Within r2SCAN, AgCd₂AlS₄ (I-42m, #121) is found to have a density of 4.35 g/cm³, an energy above competing phases of 0 meV/atom and a cohesive energy of 3.41 eV/atom.

Zr₉VO₂₀ (P1, #1) was studied in r2SCAN+U, where its density equals 5.69 g/cm³ and its energy above competing phases equals 49 meV/atom.

MgTa2N4 (Cmcm) was studied in r2SCAN+rVV10, where its density equals 9.51 g/cm³, its energy above competing phases equals 78 meV/atom and its cohesive energy equals 6.65 eV/atom.

scheelite-type praseodymium(III) arsenate was studied in r2SCAN, where its density equals 5.97 g/cm³ and its energy above competing phases equals -231 meV/atom.

Within r2SCAN, Y₂PdGe (P2₁/m, #11) is found to have a density of 6.44 g/cm³, an energy above competing phases of 8 meV/atom, a cohesive energy of 5.03 eV/atom and a states at Fermi level of 0.17 per eV per atom.

Mg4HgS5 (I-4) was studied in r2SCAN+rVV10, where its density equals 3.31 g/cm³, its energy above competing phases equals 55 meV/atom and its cohesive energy equals 3.68 eV/atom.

LaMg4Al2 (Cmmm) was studied in r2SCAN, where its density equals 2.91 g/cm³, its energy above competing phases equals 23 meV/atom, its cohesive energy equals 2.78 eV/atom and its states at Fermi level equals 0.43 per eV per atom.

Sr₂AlO₃Br (P4/nmm, #129) was studied in r2SCAN, where its density equals 4.76 g/cm³, its energy above competing phases equals 34 meV/atom and its cohesive energy equals 5.47 eV/atom.

Ti₅Zn₂Al (I4/mmm, #139) was studied in r2SCAN, where its density equals 5.13 g/cm³, its energy above competing phases equals 13 meV/atom, its cohesive energy equals 4.00 eV/atom and its states at Fermi level equals 0.63 per eV per atom.

CaAg₂Zn₃ (P6/mmm, #191) was studied in r2SCAN, where its density equals 6.80 g/cm³, its energy above competing phases equals -1 meV/atom, its cohesive energy equals 2.27 eV/atom and its states at Fermi level equals 0.39 per eV per atom.

Within PBEsol, Rh36IrSn23 (R3) is found to have a density of 10.49 g/cm³, an energy above competing phases of 150 meV/atom and a states at Fermi level of 0.51 per eV per atom.

Within r2SCAN, ZrTe₂ (zirconium ditelluride) (Fd-3m, #227) is found to have a density of 5.91 g/cm³, an energy above competing phases of 20 meV/atom, a cohesive energy of 4.46 eV/atom and a states at Fermi level of 0.05 per eV per atom. In experiments on ZrTe2 (P-3m1), the density is 6.38 g/cm³ and the cohesive energy is 4.58 eV per atom (heats of formation).

Pd₅Ag₂Sn (I4/mmm, #139) was studied in r2SCAN, where its density equals 11.23 g/cm³, its energy above competing phases equals -9 meV/atom, its cohesive energy equals 3.98 eV/atom and its states at Fermi level equals 0.16 per eV per atom.

CsNaSn (P-3m1, #164) was studied in r2SCAN+rVV10, where its density equals 2.87 g/cm³, its energy above competing phases equals 65 meV/atom, its cohesive energy equals 2.02 eV/atom and its states at Fermi level equals 0.22 per eV per atom.

BaCuSeF (P4/nmm, #129) was studied in r2SCAN+rVV10, where its density equals 6.19 g/cm³, its energy above competing phases equals -31 meV/atom and its cohesive energy equals 4.76 eV/atom.

LaNi₂Si (Cmcm, #63) was studied in r2SCAN, where its density equals 6.87 g/cm³, its energy above competing phases equals 40 meV/atom, its cohesive energy equals 5.09 eV/atom and its states at Fermi level equals 0.67 per eV per atom.

Ga₂SiSe (I-42d, #122) was studied in r2SCAN, where its density equals 4.42 g/cm³, its energy above competing phases equals 36 meV/atom and its cohesive energy equals 3.53 eV/atom.

modderite (cobalt arsenide) was studied in r2SCAN, where its density equals 8.42 g/cm³, its energy above competing phases equals 17 meV/atom, its cohesive energy equals 3.99 eV/atom and its states at Fermi level equals 0.35 per eV per atom. Measurements on it find a density of 8.22 g/cm³ (orthorhombic, 298 K).

Within r2SCAN+rVV10, fcc Ir (Fm-3m) is found to have a density of 22.67 g/cm³, a cohesive energy of 7.60 eV/atom and a states at Fermi level of 0.859 per eV per atom. Experimentally, it has a density of 22.65 g/cm³ (fcc, 0 K) and a cohesive energy of 6.93 eV per atom.

ThCoBC (P4/nmm) was studied in r2SCAN, where its density equals 10.01 g/cm³, its energy above competing phases equals -27 meV/atom, its cohesive energy equals 6.58 eV/atom and its states at Fermi level equals 0.21 per eV per atom.

Fe₈Al₃ (R-3m, #166) was studied in PBEsol, where its density equals 7.05 g/cm³, its energy above competing phases equals 18 meV/atom and its states at Fermi level equals 0.90 per eV per atom.

NaFe₃O₅ (Pnnm, #58) was studied in r2SCAN+U, where its density equals 4.61 g/cm³ and its energy above competing phases equals 17 meV/atom.

Within r2SCAN, HfAu₂Zn (Fm-3m, #225) is found to have a density of 15.22 g/cm³, an energy above competing phases of 6 meV/atom, a cohesive energy of 4.13 eV/atom and a states at Fermi level of 0.38 per eV per atom.

Bi₂Mn₂O₇ (I-42d, #122) was studied in r2SCAN, where its density equals 8.09 g/cm³ and its cohesive energy equals 4.47 eV/atom.

Within r2SCAN, Ti₂ZnC MAX phase is found to have a density of 5.25 g/cm³, an energy above competing phases of 62 meV/atom, a cohesive energy of 5.23 eV/atom and a states at Fermi level of 0.51 per eV per atom.

Within r2SCAN+rVV10, HgCd₄Se₅ (R3m, #160) is found to have a density of 6.09 g/cm³, an energy above competing phases of 7 meV/atom and a cohesive energy of 2.58 eV/atom.

Within r2SCAN+rVV10, HgBe2Te3 (Cc) is found to have a density of 6.44 g/cm³, an energy above competing phases of 25 meV/atom and a cohesive energy of 3.01 eV/atom.

Within r2SCAN, Li₂RuO₃ (lithium ruthenate) (C2/m, #12) is found to have a density of 5.18 g/cm³, an energy above competing phases of -7 meV/atom, a cohesive energy of 4.71 eV/atom and a states at Fermi level of 0.02 per eV per atom.

Sc6CoNi2 (Immm) was studied in r2SCAN, where its density equals 4.40 g/cm³, its energy above competing phases equals 38 meV/atom, its cohesive energy equals 4.50 eV/atom and its states at Fermi level equals 0.77 per eV per atom.

Ba₄SrAu₂O₈ (I4/mmm, #139) was studied in r2SCAN, where its density equals 7.52 g/cm³, its energy above competing phases equals 37 meV/atom and its cohesive energy equals 4.71 eV/atom.

Ni₂GaS₃ (I-4m2, #119) was studied in r2SCAN, where its density equals 4.54 g/cm³, its energy above competing phases equals 75 meV/atom, its cohesive energy equals 4.04 eV/atom and its states at Fermi level equals 0.54 per eV per atom.

Within r2SCAN+rVV10, La₃RhSb (Pnma, #62) is found to have a density of 7.08 g/cm³, an energy above competing phases of 0 meV/atom, a cohesive energy of 5.25 eV/atom and a states at Fermi level of 0.81 per eV per atom.